Computed values

In2Sb4Se9 (space group P-3c1), (01-13) surface plane; r2SCAN+rVV10 (remark: perhaps lowered by a distortion); surface energy σ: 0.33 J m⁻²
lithium monophosphide (space group P2_1/c), (1 0 1) surface plane; DFT (r2SCAN); surface energy σ: 0.36 J m⁻²
Pa3Ru7P4 (space group C2/m), (1 1 2) surface plane; DFT (r2SCAN); surface energy σ: 1.71 J m⁻²
YBi3S6 (space group P2_1/m); r2SCAN+rVV10; total magnetic moment per atom: 0.00 Bohr magnetons per atom
V2AlB6 (space group P6/mmm); r2SCAN, harmonic; lowest zone-centre optical mode frequency calculated with r2SCAN (negative if imaginary): 279 cm^-1; highest Γ-point phonon frequency without LO-TO splitting (r2SCAN): 964 cm^-1; lowest wavenumber of the cell-doubling phonons calculated with r2SCAN (negative if imaginary): 195 cm^-1; r²SCAN minimum phonon frequency (negative if imaginary, otherwise set to 0): 0 cm^-1; max. phonon freq. (r2SCAN): 964 cm^-1; mean vibrational frequency from the r²SCAN functional: 542 cm^-1
Bi5Zr2O12 (space group C2/m); DFT (r2SCAN); theoretical density: 8.06 g/cm^3; E_compound − E_competing phases: 95 meV/atom; E_coh: 4.93 eV per atom; N(EF): 0.08 per eV per atom
rock-salt manganese(II) sulfide; DFT (r2SCAN); shear modulus: 48 GPa; tensile modulus: 120 GPa
Zn3MnS4 (space group I-42m); r2SCAN+rVV10, for one domain at 0 K; magnitude of d33 along [001]: 0.0 pC/N
Sc4SbTe4 (space group C2/m); r2SCAN+rVV10; atomic volume: 27.5 A^3/atom
HfZr5Si4 (space group P4/m), (2 1 0) surface plane; DFT (r2SCAN); surface energy σ: 2.28 J m⁻²
trirutile LiFe2F6 (space group P4_2nm); r2SCAN+U; shear modulus: 35 GPa; tensile modulus: 91 GPa
thallium dodecahydro-closo-dodecaborate (space group Fm-3), (3 3 1) surface plane; r2SCAN+rVV10; surface energy σ: 0.16 J m⁻²
yttrium indium oxide (space group I2_12_12_1), wavelength: 213, thickness: 1000, diameter: 30, bias: 2, gap: HSE06, bands: semilocal; a photodiode's simulation (drift-diffusion, with HSE06's gap and AMSET on r2SCAN's bands); PD bandwidth: 21.93 GHz; QE at 213 nm: 100 %; bandwidth-efficiency product (BEP): 21.93 GHz; J_sat: 2730.7 A/cm²
SrPdIn2 (space group Cmcm); r2SCAN, from the Fermi surface; average plasma frequency: 4.29 eV
Ti2Bi (space group I4/mmm), no spin; r2SCAN+rVV10; theoretical density: 8.38 g/cm^3; E_coh: 4.34 eV per atom; N(EF): 1.03 per eV per atom
Mo7Tc (space group Im-3m), (1 1 1) surface plane; DFT (r2SCAN); surface energy σ: 3.13 J m⁻²
Cr4ZnGaC2 (space group P-6m2); DFT-PBEsol; total magnetic moment per atom: 0.00 Bohr magnetons per atom
FeCo3Ge (space group R-3m), double counting: fixed, bands: r2scan, kelvin: 600; r2SCAN+DMFT at 600 K with a fixed double counting, paramagnetic, with an assumed rate for phonons; DMFT-calculated specific electrical resistance at 600 K: 145 micro-ohm cm; DMFT Seebeck coefficient at 600 K: -22 μV K⁻¹
HfSnO4 (space group Cmmm); r2SCAN+U; atomic volume: 12.3 A^3/atom
BeAl2SiN4 (space group Pc); r2SCAN+rVV10; shear modulus: 151 GPa; tensile modulus: 370 GPa
LaMnInO5 (space group Pbam), (1 2 1) surface plane; r2SCAN+U; surface energy σ: 1.23 J m⁻²
La2O2(O2) (space group C2/m); Boltzmann equation in the hybrid HSE06; ratio of coherences' conductivity κC to total lattice thermal conductivity at 300 K (Boltzmann equation, HSE06): 2.42 %; ratio of largest to smallest principal lattice thermal conductivity at 300 K from the phonon Boltzmann equation at the HSE06 level: 1.55; lowest directional lattice thermal conductivity at 300 K from the Boltzmann transport equation with HSE06: 5.94 W/m-K; HSE06 mean relative line width of the phonon modes at 300 K from the Peierls-Boltzmann equation: 2.16 %; orientation-averaged phonon thermal conductivity at 300 K calculated with the HSE06 hybrid functional: 7.9 W/m-K
Zn5Se4S (space group R3m); an optimally tuned hybrid (PBE-based); optimally tuned αSR: 36.5 %; spread Ω of the Wannier function used in the optimal tuning: 3.11 Å²
SrCe2N3 (space group P6_3/mmc); DFT (r2SCAN); shear modulus: 63 GPa; tensile modulus: 160 GPa